Calculated properties

When WBe22 (space group Fd-3m, no. 227) is calculated with r²SCAN, the V/N is 8.4 Å³ per atom. When Zn4(C2O4)(PO4)2·2H2O (space group P21/c) is calculated with r2SCAN+rVV10, the stiffness matrix element C11 is 101 GPa, the stiffness matrix element C12 is 40.0 GPa, the stiffness matrix element C13 is 43.4 GPa, the stiffness matrix element C22 is 131 GPa, the stiffness matrix element C23 is 45.1 GPa and the stiffness matrix element C33 is 96.7 GPa. We ran r2SCAN+rVV10 on Y5SiBi4 (space group I4/m, no. 87) and found that its average Bader charge of Y is 1.69 e, its average Bader charge of Si is -2.01 e and its average Bader charge of Bi is -1.61 e. We ran r²SCAN on La3RhIr (space group C2/m, no. 12) and found that its reflectance at 450 nm is 47 %, its reflectance at 550 nm is 44 %, its reflectance at 633 nm is 45 % and its reflectance at 650 nm is 45 %. We ran r²SCAN on CeYO2S (space group P3m1, no. 156) and found that its heat of formation is -3.43 eV/atom. We ran r2SCAN+rVV10 on Cs2CeI4Cl2 (space group C2/m, no. 12) and found that its electric field gradient V_zz at I is 13.1 ×10²¹ V/m², its η_Q(I) is 0.51, its magnitude of the I quadrupole coupling constant is 217 MHz, its highest ν_NQR(I) is 62.3 MHz, its electric field gradient V_zz at Cl is 3.01 ×10²¹ V/m² and its η_Q(Cl) is 0.72. We ran r²SCAN on Sr2Au6Sn3 (space group P-62m, no. 189) and found that its per-atom electron population of the occupied Au(5d) states is 9.7, its mean energy of the filled gold 5d states measured from the Fermi level is -4.65 eV, its per-atom electron population of the occupied Sn(5s) states is 1.6, its mean energy of the filled tin 5s states measured from the Fermi level is -7.78 eV, its per-atom electron population of the occupied Sn(5p) states is 3.3 and its mean energy of the filled tin 5p states measured from the Fermi level is -3.18 eV. When CeMg2Si2 (space group P4/mmm, no. 123) is calculated with r²SCAN, the interband part of Im ε(ω) at a photon energy of 3 eV is 15 and the interband part of Im ε(ω) at a photon energy of 5 eV is 9.4. We ran r2SCAN+rVV10 on C6H7K2NO9S (space group P-1, no. 2) and found that its shortest O–H distance is 0.97 Å, its shortest C–H distance is 1.08 Å, its shortest O–N distance is 1.25 Å, its shortest C–O distance is 1.27 Å, its shortest C–N distance is 1.40 Å and its shortest O–S distance is 1.45 Å. We ran r²SCAN on MgZr2 (space group R-3m, no. 166) and found that its average Bader charge of Mg is 1.00 e and its average Bader charge of Zr is -0.50 e. We ran r²SCAN on HfRhSn (space group F-43m, no. 216) and found that its Bader volume averaged over Hf sites is 15.2 Å³, its Bader volume averaged over Rh sites is 23.6 Å³ and its Bader volume averaged over Sn sites is 23.8 Å³. When Mn5Ir (space group Amm2, no. 38) is calculated with r²SCAN, the resistivity–mean free path product along the worst axis is 28.4 ×10⁻¹⁶ Ω m². We ran r²SCAN on Ca3Si4 (space group P63/m, no. 176) and found that its r2SCAN band gap before spin-orbit correction is 0.47 eV. In experiments on Ca3Si4 (P63/m), the band gap is 0.63 eV (indirect; film composition close to Ca3Si4). When VMnRuSi (space group F-43m, no. 216) is calculated with r²SCAN, the unscreened free-electron (Drude) plasma energy is 1.99 eV, the lowest bulk plasmon energy is 10.36 eV, the interband threshold energy E_ib is 0.85 eV, the α_s (opaque sample) is 41 %, the luminous transmittance T_lum for a 10 nm thin film is 7 % and the mean interband ε″ (800–2500 nm) is 5.3. When ScMg14Zn (space group P4/mmm, no. 123) is calculated with r²SCAN, the unscreened plasma frequency is 4.06 eV, the v_F,rms is 5.74 ×10⁵ m/s, the λ × ρ_0 is 18.6 ×10⁻¹⁶ Ω m², the lowest free-carrier plasma energy is 3.81 eV, the maximum plasma energy ħω_p is 4.52 eV and the figure of merit ρλ along the optimal transport axis is 15.3 ×10⁻¹⁶ Ω m². We ran HSE06 on DyYN2 (space group P4/mmm, no. 123) (remark: 4f levels left out) and found that its calculated E_g^dir is 0.97 eV. We ran r²SCAN on Y3Mg2Au3Zn (space group Amm2, no. 38) and found that its heat of formation is -0.74 eV/atom. When C13H16FNO (space group P21, no. 4) is calculated with r2SCAN+rVV10, the V/N is 8.4 Å³ per atom. We ran r²SCAN on CaScAgSn (space group F-43m, no. 216) and found that its calculated band gap is 0.00 eV. When La2CoO5 (space group P1) is calculated with r2SCAN+U, the splitting between the top valence band and the next same-spin band is 0.01 eV. We ran r²SCAN on CeRhAl (space group Pnma, no. 62) and found that its V/N is 19.8 Å³ per atom. When FeNiP (space group P-62m, no. 189) is calculated with r²SCAN, the resistivity–mean free path product along the worst axis is 34.2 ×10⁻¹⁶ Ω m². When antifluorite Na2Se is calculated with r2SCAN+rVV10, the bulk modulus B is 27 GPa. We ran r2SCAN+U on Li2CoAlO4 (space group C2/m) and found that its average Bader charge of Li is 0.90 e, its average Bader charge of Co is 1.46 e, its average Bader charge of Al is 2.58 e and its average Bader charge of O is -1.46 e. When HfZrFeCo (space group F-43m, no. 216) is calculated with r2SCAN with spin–orbit coupling, the net spin magnetization is 0.23 T. When Ba3Y(BO3)3 (space group R-3) is calculated with r²SCAN, the average Bader charge of Ba is 1.62 e, the average Bader charge of Y is 2.28 e, the average Bader charge of B is 2.39 e and the average Bader charge of O is -1.59 e. We ran r2SCAN+rVV10 shifted to the HSE06 gap on MgHg4S5 (space group I-4m2, no. 119) and found that its long-wavelength index of refraction is 2.72, its ion-clamped dielectric constant is 7.39, its 589 nm refractive index is 2.66, its optical anisotropy Δn in the long-wavelength limit is 0.053, its birefringence at a wavelength of 589 nm is 0.121 and its photon energy hν at the 1 per micron onset of direct absorption is 0.98 eV. When Cs3RbZn2F9 (space group P-3m1, no. 164) is calculated with r²SCAN, the electric field gradient V_zz at Rb is -5.56 ×10²¹ V/m², the η_Q(Rb) is 0.00, the magnitude of the Rb quadrupole coupling constant is 18.0 MHz, the highest ν_NQR(Rb) is 8.98 MHz, the electric field gradient V_zz at Zn is 1.27 ×10²¹ V/m² and the η_Q(Zn) is 0.00. When MgMnPdPt (space group I-4m2, no. 119) is calculated with r²SCAN, the N(E_F) with SOC is 0.23 per eV per atom. We ran r²SCAN on Y2Ni (space group C2/m, no. 12) and found that its stiffness matrix element C46 is -1.3 GPa. When Hf2Sb3Te (space group Cm) is calculated with r2SCAN+rVV10, the density of states at the Fermi level is 0.38 per eV per atom. We ran r²SCAN on Ga2O3 (space group Cmc21, no. 36) and found that its E_hull is 98 meV atom⁻¹, its cohesive energy per atom is 4.83 eV/atom and its crystal density is 4.35 g/cm3. In experiments on Ga2O3 (C2/m), the cohesive energy is 4.94 eV per atom (heats of formation). In experiments on Ga2O3 (α, R-3c), the density is 6.4 g/cm³.